According to r2SCAN+rVV10, Ac3AuSe7Si (P6_3, No. 173) has a bulk modulus of 57 GPa.
According to r2SCAN+rVV10, SSeW (P-3m1, No. 164) has a bulk modulus of 56 GPa.
At the r2SCAN+rVV10 level, AgC2InO6 (R-3, No. 148) shows a bulk modulus of 88 GPa.
At the r2SCAN level, Pd3S4Sr (Pm-3n, No. 223) shows a bulk modulus of 100 GPa.
According to r2SCAN+rVV10, AgRh2Se4 (C2/m, No. 12) has a bulk modulus of 108 GPa.
At the r2SCAN+rVV10 level, GeRuSr (P4/nmm, No. 129) shows a bulk modulus of 53 GPa.
According to r2SCAN, CaLi2N6Na2Si2Sr2 (Cm, No. 8) has a bulk modulus of 75 GPa.
According to r2SCAN, CaLu2S5SeZr (Cm, No. 8) has a bulk modulus of 44 GPa.
According to r2SCAN, AlO12P3W (R-3, No. 148) has a bulk modulus of 70 GPa.
According to r2SCAN, In2GaN3 (P61) has a bulk modulus of 155 GPa.
At the r2SCAN level, Ag7V8O24 (C2) shows a bulk modulus of 42 GPa.
According to r2SCAN, Al3Mo6N12Ti (P312, No. 149) has a bulk modulus of 286 GPa.
At the r2SCAN level, O4PtS (Pccm, No. 49) shows a bulk modulus of 46 GPa.
According to r2SCAN, Ti3Ge2Si (Pnma) has a bulk modulus of 143 GPa.
According to r2SCAN+rVV10, ordered Sr0.5Ca0.5HfO3 (P2_1/m, No. 11) has a bulk modulus of 172 GPa.
According to r2SCAN+rVV10, CsCuTe3Zr (Cmcm, No. 63) has a bulk modulus of 30 GPa.
At the r2SCAN level, Co7Fe3 (R-3m, No. 166) shows a bulk modulus of 200 GPa.
According to r2SCAN, MgAl2O4 (P2/c) has a bulk modulus of 212 GPa. Experimentally, MgAl2O4 (spinel, Fd-3m) has a bulk modulus of 194 GPa (K' fixed at 4, high-pressure X-ray diffraction).
At the r2SCAN+rVV10 level, Al2NaP3Sn (R3m, No. 160) shows a bulk modulus of 52 GPa.
According to r2SCAN, Ge3TiZr4 (I4/mcm, No. 140) has a bulk modulus of 131 GPa.
At the r2SCAN level, K2C3O3N3H (Cmcm, No. 63) shows a bulk modulus of 34 GPa.
At the r2SCAN level, N12Nb7Ti (Pm, No. 6) shows a bulk modulus of 322 GPa.
At the r2SCAN+rVV10 level, alpha-GaO(OH) (Pnma) shows a bulk modulus of 148 GPa.
According to r2SCAN, C8Ge3Mo6Ti2V2Zn (Cm, No. 8) has a bulk modulus of 231 GPa.